First-principles data

compound  case  functional  remark  result
initially bare MgO(100), with O replaced by 2 Cl at 5.7 per nm²  recoil ejection of MgCl from the surface, kick along the outward normal to the group MgCl as a whole with ligands that it shared with its neighbours, which has 5 Mg-Cl and 1 Cl-Mg bonds to the surface and whose Mg lies 1.42 Å below the highest atom, 1.41 nm² cell at 0 K, one trajectory after a recoil of 7.92 eV, the departing fragment being the kicked atoms with any ligands that hung on them, less any that have broken away  r2SCAN molecular dynamics  -  E⊥ of the departing fragment at 10.16 fs 7.57 eV; E⊥ of the departing fragment at 21.25 fs 6.86 eV; E⊥ of the departing fragment at 32.84 fs 6.04 eV; E⊥ of the departing fragment at 43.04 fs 5.24 eV; E⊥ of the departing fragment at 56.55 fs 4.15 eV; E⊥ of the departing fragment at 70.92 fs 3.09 eV
rearranged amorphous InGaZnO4 with OH, then modified by adding 3.4 HF per nm²  recoil ejection of Zn from the surface, kick along the outward normal to the Zn atom, which has 3 Zn-O and 1 Zn-F bonds to the surface and lies 1.29 Å below the highest atom, 1.16 nm² cell at 0 K, one trajectory after a recoil of 10.38 eV, the departing fragment being the kicked atoms with any ligands that hung on them, less any that have broken away  r2SCAN molecular dynamics  may be off, as the trajectory didn't conserve energy well; a learned potential made the glass  E⊥ of the departing fragment at 194.8 fs 0.89 eV; E⊥ of the departing fragment at 221.8 fs 1.01 eV; E⊥ of the departing fragment at 251.83 fs 1.01 eV; E⊥ of the departing fragment at 285.1 fs 0.29 eV
pristine Mo(110) after an uptake of 3.6 H atoms nm⁻²  recoil ejection of MoH from the surface, MoH with its shared ligands kicked outward normal to the surface, its Mo bonded to 10 surface Mo atoms and its H atoms making 2 bonds to surface Mo, Mo 1.07 Å under the uppermost atom, 0.84 nm², 0 K, one run at 8.011 eV recoil, fragment being the kicked atoms carrying any ligands that held on, minus any that split away  r2SCAN molecular dynamics  -  E⊥ of the departing fragment at 143.49 fs 0.80 eV; E⊥ of the departing fragment at 189.5 fs 0.44 eV; E⊥ of the departing fragment at 242.23 fs 0.31 eV
initially bare amorphous HfO2, with O replaced by 2 Br at 2.5 per nm²  recoil ejection of HfBr from the surface, single trajectory, E_recoil = 20.29 eV, HfBr with its bridging ligands kicked collectively along the outward normal, 3 Hf–O + 3 Hf–Br + 1 Br–Hf bonds to the surface, Hf depth 1.62 Å below the top atom, cell area 1.19 nm², 0 K, leaving fragment = kicked atoms + ligands still attached − any lost  r2SCAN molecular dynamics  a learned potential made the glass  E⊥ of the departing fragment at 14.57 fs 18.00 eV; E⊥ of the departing fragment at 29.11 fs 14.51 eV; E⊥ of the departing fragment at 44.16 fs 11.63 eV; E⊥ of the departing fragment at 62.25 fs 9.50 eV; E⊥ of the departing fragment at 80.79 fs 7.73 eV; E⊥ of the departing fragment at 104.98 fs 5.37 eV